{"formula": "monoclinic MgV₂O₆", "sg": "C2/m", "xc": "PBEsol", "static dielectric constant": 11.5}